First-principles data

Formula	System	Functional	Remark	Result
a CuInP2S6-type monolayer of AgScP2Se6	relaxed from a polar start, dipole pointing up	LDA	not checked against measurements; it has no polar well	theoretical energy band gap 1.47 eV
Ti-doped polar orthorhombic Hf$_{0.5}$Zr$_{0.5}$O$_2$ (Pca2₁) with Ti on 12.5% of cation sites	(001) thin film under -2% biaxial strain, one quasirandom Hf$_{14}$Zr$_{14}$Ti$_4$O$_{64}$ supercell	HSE06 on r2SCAN+rVV10 geometries	not checked against measurements	theoretical energy band gap (counting any defect levels) 4.66 eV
antipolar o-Hf$_{0.5}$Zr$_{0.5}$O$_2$ (Pbca) with 6.25% of cation sites occupied by Al and 6.25% by Ta	lattice-matched to the polar phase's (001) plane under -2% biaxial strain, own minimum-energy orientation, cation disorder from a single Hf$_{14}$Zr$_{14}$Al$_2$Ta$_2$O$_{64}$ SQS	HSE06 on r2SCAN+rVV10 geometries	not checked against measurements	theoretical energy band gap (counting any defect levels) 5.20 eV
wurtzite GaN alloyed with Zn and Zr at 16.7% and 16.7% of the cation sites, respectively	(0001)-oriented film at +2% biaxial strain, single Ga$_{32}$Zn$_8$Zr$_8$N$_{48}$ special quasirandom structure, lowest unconstrained polarization-switching path found for 48 formula units	HSE06 on r2SCAN+rVV10 geometries	-	theoretical energy band gap (at the transition state) 2.44 eV
wurtzite-type Al$_{0.75}$Sc$_{0.25}$N doped with calcium on 4.17% of the cation sites and oxygen on 4.17% of the anion sites	fully relaxed, one Al$_{34}$Sc$_{12}$Ca$_2$N$_{46}$O$_2$ SQS, uniform switching through the layered hexagonal (P6_3/mmc) structure	HSE06 on r2SCAN+rVV10 geometries	-	theoretical energy band gap (at the transition state) 3.17 eV
polar orthorhombic (Pca21) Hf0.25Zr0.75O2 with Y on 12.5% of the cation sites and compensating vacancies on 3.12% of the O sites	stress-free, one quasi-random Zr21Hf7Y4O62 cell	HSE06 on r2SCAN+rVV10 geometries	not checked against measurements; a more distorted form of the stress-free polar phase is lower	theoretical energy band gap (counting any defect levels) 5.18 eV
zb-ZnO:Na,Ga with Na on 8.33% and Ga on 8.33% of cation sites	stress-free, Zn$_{40}$Na$_4$Ga$_4$O$_{48}$ SQS supercell, one configuration	HSE06 on r2SCAN+rVV10 geometries	this method missed its lab check	theoretical energy band gap (counting any defect levels) 2.18 eV
wurtzite ZnO with Cd on 25% of the cation sites	(0001) film at +1% biaxial strain, one quasi-random Zn36Cd12O48 cell, uniform polarization reversal through the layered hexagonal structure	HSE06 on r2SCAN+rVV10 geometries	-	theoretical energy band gap (at the transition state) 2.23 eV
vacancy-compensated Na-doped HfO$_2$ in the antipolar Pbca structure, 6.25% Na on cation sites, 4.69% V_O on O sites	stress-free, Hf$_{30}$Na$_2$O$_{61}$ SQS supercell, one configuration	PBEsol	not checked against measurements	theoretical energy band gap (counting any defect levels) 4.01 eV
Eu-doped m-HfO$_2$ (P21/c), 6.25 cat% Eu, with 1.56% compensating O vacancies	stress-free, Hf$_{30}$Eu$_2$O$_{63}$ SQS supercell, one configuration	HSE06 on r2SCAN+rVV10 geometries	not checked against measurements; 4f levels left out	theoretical energy band gap (counting any defect levels) 5.46 eV
Pca21-phase HfO$_2$ with magnesium on 3.12% of its cation sites, 1.56% of its O sites vacant to compensate and a further 3.12% vacant without compensation	stress-free, Hf$_{31}$MgO$_{61}$ SQS supercell, one configuration	HSE06	not checked against measurements	theoretical energy band gap (counting any defect levels) 2.53 eV
polar orthorhombic (Pca21) HfO$_2$ with Mg on 6.25% of the cation sites and compensating vacancies on 3.12% of the O sites	(001) thin film under -2% biaxial strain, one quasirandom Hf$_{30}$Mg$_2$O$_{62}$ supercell	LDA	not checked against measurements	theoretical energy band gap (counting any defect levels) 3.90 eV
zinc blende Zn0.67Mg0.33O with Sr on 16.7% of the cation sites	stress-free, one quasi-random Zn24Mg16Sr8O48 cell	HSE06 on r2SCAN+rVV10 geometries	this method missed its lab check	theoretical energy band gap (counting any defect levels) 3.40 eV
Mg/Nb-substituted BaTiO$_3$ in the perovskite structure (1 Ti-site Mg and 2 Ti-site Nb per 8 f.u.)	lowest-energy arrangement identified, zero stress, space group Cm (No. 8)	LDA	not checked against measurements	theoretical energy band gap 2.00 eV
polar orthorhombic (Pca21) HfO2 with Gd on 6.25% of the cation sites and compensating vacancies on 1.56% of the O sites	(001) film at -1% biaxial strain, one quasi-random Hf30Gd2O63 cell, uniform polarization reversal with the polar and spacer layers swapping roles	HSE06 on r2SCAN+rVV10 geometries	4f levels left out	theoretical energy band gap (at the transition state) 5.30 eV
polar orthorhombic (Pca21) Hf$_{0.5}$Zr$_{0.5}$O$_2$ with Y on 6.25% of the cation sites and Ta on 6.25% of the cation sites	(001)-oriented film at -2% biaxial strain, single Hf$_{14}$Zr$_{14}$Y$_2$Ta$_2$O$_{64}$ special quasirandom structure, lowest unconstrained polarization-switching path found for 32 formula units	HSE06 on r2SCAN+rVV10 geometries	-	theoretical energy band gap (at the transition state) 5.39 eV
RP-type layered perovskite Sr$_4$Hf$_3$O$_{10}$	(001)-oriented film under +2% biaxial strain, space group P21/c	LDA	not checked against measurements; the Ruddlesden-Popper cell can't hold tilts that may lower it	theoretical energy band gap 3.91 eV
wurtzite AlN alloyed with Zn and Ti at 8.33% and 8.33% of the cation sites, respectively	(0001) film, +3% biaxial strain, Al$_{40}$Zn$_4$Ti$_4$N$_{48}$ SQS cell, homogeneous polarization switching via the h-BN-like structure	HSE06 on r2SCAN+rVV10 geometries	-	theoretical energy band gap (at the transition state) 2.39 eV
polar orthorhombic (Pca21) Hf0.5Zr0.5O2 with Sr on 3.12% of the cation sites and compensating vacancies on 1.56% of the O sites	(111) film at -3% biaxial strain, one quasi-random Zr16Hf15SrO63 cell, lowest unconstrained path found for polarization reversal in 32 formula units	HSE06 on r2SCAN+rVV10 geometries	-	theoretical energy band gap (at the transition state) 5.25 eV
vacancy-compensated Y-doped Hf$_{0.75}$Zr$_{0.25}$O$_2$ in the antipolar Pbca structure, 12.5% Y on cation sites, 3.12% V_O on O sites	stress-free, Hf$_{21}$Zr$_7$Y$_4$O$_{62}$ SQS supercell, one configuration	HSE06 on r2SCAN+rVV10 geometries	not checked against measurements	theoretical energy band gap (counting any defect levels) 5.40 eV
rs-Zn$_{0.67}$Mg$_{0.33}$O with 4.17 cation% Sr	stress-free, Zn$_{30}$Mg$_{16}$Sr$_2$O$_{48}$ SQS supercell, one configuration	LDA	the same calculation in HSE06 missed its lab check	theoretical energy band gap (counting any defect levels) 1.82 eV
wurtzite GaN alloyed with Ca and Ti at 16.7% and 16.7% of the cation sites, respectively	(0001) film, +2% biaxial strain, Ga$_{32}$Ca$_8$Ti$_8$N$_{48}$ SQS cell, homogeneous polarization switching via the h-BN-like structure	HSE06 on r2SCAN+rVV10 geometries	-	theoretical energy band gap (at the transition state) 2.07 eV
vacancy-compensated Ba-doped Hf$_{0.5}$Zr$_{0.5}$O$_2$ in the antipolar Pbca structure, 3.12% Ba on cation sites, 1.56% V_O on O sites	lattice-matched to the polar phase's (111) plane under +2% biaxial strain, own minimum-energy orientation, cation disorder from a single Zr$_{16}$Hf$_{15}$BaO$_{63}$ SQS	HSE06 on r2SCAN+rVV10 geometries	not checked against measurements	theoretical energy band gap (counting any defect levels) 5.40 eV
polar orthorhombic (Pca21) ZrO2 with N on 3.12% of the anion sites and F on 3.12% of the anion sites	stress-free, Zr32O60N2F2 cell	HSE06 on r2SCAN+rVV10 geometries	not checked against measurements	theoretical energy band gap (counting any defect levels) 5.18 eV
polar orthorhombic (Pca21) HfO$_2$ with Ho on 6.25% of the cation sites and compensating vacancies on 1.56% of the O sites	zero pressure, single Hf$_{30}$Ho$_2$O$_{63}$ SQS realization, uniform (no nucleation or domain walls) switching via Pbcm with through-plane O displacement past the cations	HSE06 on r2SCAN+rVV10 geometries	4f levels left out	theoretical energy band gap (at the transition state) 4.78 eV
Pca2₁ ZrO$_2$ with 6.25% V on cation sites and 3.12% N on anion sites	stress-free, Zr$_{30}$V$_2$O$_{62}$N$_2$ SQS supercell, one configuration	HSE06	not checked against measurements	theoretical energy band gap (counting any defect levels) 3.92 eV
rock salt AlN with Sr on 8.33% of the cation sites and Zr on 8.33% of the cation sites	stress-free, one quasi-random Al40Sr4Zr4N48 cell	r2SCAN+rVV10	the same calculation in HSE06 missed its lab check	theoretical energy band gap (counting any defect levels) 2.49 eV
In/Ta-substituted TiO$_2$ with the α-PbO$_2$ crystal structure (1 Ti-site In and 1 Ti-site Ta per 16 f.u.)	most stable arrangement identified, P1 cell fully relaxed at 0 GPa	HSE06 on r2SCAN+rVV10 geometries	not checked against measurements; the α-PbO2-type cell's phonons weren't tested	theoretical energy band gap 4.27 eV
zb-ZnO:Li,Al with Li on 16.7% and Al on 16.7% of cation sites	stress-free, Zn$_{32}$Li$_8$Al$_8$O$_{48}$ SQS supercell, one configuration	LDA	the same calculation in HSE06 missed its lab check	theoretical energy band gap (counting any defect levels) 1.39 eV
AlN in the NaCl (B1) structure containing 16.7% gallium and 16.7% lutetium on the metal sites	stress-free, Al$_{32}$Ga$_8$Lu$_8$N$_{48}$ SQS supercell, one configuration	HSE06 on r2SCAN+rVV10 geometries	this method missed its lab check	theoretical energy band gap (counting any defect levels) 3.94 eV
tetragonal (P42/nmc) ZrO2 with La on 6.25% of the cation sites, Sc on 6.25% of the cation sites and compensating vacancies on 3.12% of the O sites	stress-free, one quasi-random Zr28La2Sc2O62 cell	HSE06 on r2SCAN+rVV10 geometries	not checked against measurements; the tetragonal cell is distorted, and is tetragonal only on average	theoretical energy band gap (counting any defect levels) 5.48 eV
non-centrosymmetric orthorhombic Pca21 ZrO$_2$ co-substituted with N on 3.12% of the anion positions and Cl on 3.12% of the anion positions	polarization flipped uniformly in a stress-free Zr$_{32}$O$_{60}$N$_2$Cl$_2$ cell, Pbcm route with oxygen moving to the other side of the cation planes	HSE06 on r2SCAN+rVV10 geometries	-	theoretical energy band gap (at the transition state) 4.93 eV